Computed values

| Formula | Case | Functional | Remark | Total electron-impact ionization cross section Q_ion(10 eV) [Å²] | Total electron-impact ionization cross section Q_ion(12 eV) [Å²] | Total electron-impact ionization cross section Q_ion(15 eV) [Å²] | Total electron-impact ionization cross section Q_ion(20 eV) [Å²] | Total electron-impact ionization cross section Q_ion(30 eV) [Å²] | Total electron-impact ionization cross section Q_ion(50 eV) [Å²] |
|---|---|---|---|---|---|---|---|---|---|
| gaseous MoPhF5 | name: pentafluoro(phenyl)molybdenum | binary-encounter-Bethe (BEB) theory on G0W0 levels//ωB97X-D3(BJ) | not checked against measurements | 0.0111 | 0.586 | 1.89 | 6.03 | 13.2 | 20.1 |
| gaseous Si(vinyl)4 | name: tetravinylsilane | binary-encounter-Bethe (BEB) theory on G0W0 levels//ωB97X-D3(BJ) | not checked against measurements | 0.0169 | 1.34 | 4.19 | 9.69 | 17.6 | 23.6 |
| gaseous LiBr | name: lithium bromide | binary-encounter-Bethe (BEB) theory on G0W0 levels//ωB97X-D3(BJ) | not checked against measurements | 0.346 | 1.63 | 3.28 | 5.12 | 6.95 | 7.71 |
| gaseous TiF(OH)2 | name: fluorodihydroxotitanium | binary-encounter-Bethe (BEB) theory on G0W0 levels//ωB97X-D3(BJ) | not checked against measurements | 0.0841 | 0.182 | 0.939 | 2.69 | 5.28 | 7.81 |
| gaseous WCl2Br3 | name: tribromodichlorotungsten | binary-encounter-Bethe (BEB) theory on G0W0 levels//ωB97X-D3(BJ) | not checked against measurements | 0.123 | 1.26 | 4.97 | 11.4 | 19.0 | 24.3 |
| gaseous MgCpBr | name: bromo(cyclopentadienyl)magnesium | binary-encounter-Bethe (BEB) theory on G0W0 levels//ωB97X-D3(BJ) | not checked against measurements | 0.217 | 1.58 | 4.14 | 8.39 | 14.1 | 18.1 |
| gaseous Al(hfac) | name: (hexafluoroacetylacetonato)aluminium | binary-encounter-Bethe (BEB) theory on G0W0 levels//ωB97X-D3(BJ) | not checked against measurements | 0.481 | 1.18 | 2.36 | 5.24 | 11.2 | 17.5 |
| gaseous B(iPr)3 | name: triisopropylborane | binary-encounter-Bethe (BEB) theory on Hartree-Fock orbitals with an ωB97M-V threshold | not checked against measurements | 0.147 | 0.735 | 2.72 | 8.59 | 17.4 | 24.8 |
| gaseous Mo(NtBu)2Me2 | name: bis(tert-butylimido)dimethylmolybdenum | binary-encounter-Bethe (BEB) theory on G0W0 levels//ωB97X-D3(BJ) | not checked against measurements | 0.472 | 1.97 | 6.29 | 15.7 | 28.7 | 38.8 |
| gaseous PH2(NEtMe) | name: (ethylmethylamino)phosphine | binary-encounter-Bethe (BEB) theory on G0W0 levels//ωB97X-D3(BJ) | not checked against measurements | 0.232 | 0.917 | 2.49 | 6.07 | 11.2 | 15.2 |
| gaseous SiMe(NH2)3 | name: triamino(methyl)silane | binary-encounter-Bethe (BEB) theory on G0W0 levels//ωB97X-D3(BJ) | not checked against measurements | 0.125 | 0.810 | 2.35 | 5.61 | 10.3 | 14.2 |
| gaseous Mo(NtBu)F | name: (tert-butylimido)fluoromolybdenum | binary-encounter-Bethe (BEB) theory on G0W0 levels//ωB97X-D3(BJ) | not checked against measurements | 0.341 | 1.16 | 3.16 | 7.58 | 13.8 | 18.9 |
| gaseous MgCp(CF3) | name: (cyclopentadienyl)(trifluoromethyl)magnesium | binary-encounter-Bethe (BEB) theory on Hartree-Fock orbitals with an ωB97M-V threshold | not checked against measurements | 0.195 | 0.914 | 2.03 | 4.75 | 9.87 | 14.7 |
| gaseous Te(OH)(OtBu) | name: (tert-butoxo)(hydroxo)tellurium | binary-encounter-Bethe (BEB) theory on Hartree-Fock orbitals with an ωB97M-V threshold | not checked against measurements | 0.575 | 1.16 | 2.59 | 6.29 | 12.0 | 16.8 |
| gaseous SeEtF | name: ethylfluoroselenium | binary-encounter-Bethe (BEB) theory on G0W0 levels//ωB97X-D3(BJ) | not checked against measurements | 0.196 | 0.615 | 1.55 | 3.87 | 7.36 | 10.3 |
| gaseous Zn(OSiH3) | name: (siloxo)zinc | binary-encounter-Bethe (BEB) theory on G0W0 levels//ωB97X-D3(BJ) | not checked against measurements | 0.0987 | 0.511 | 1.63 | 3.55 | 6.17 | 8.32 |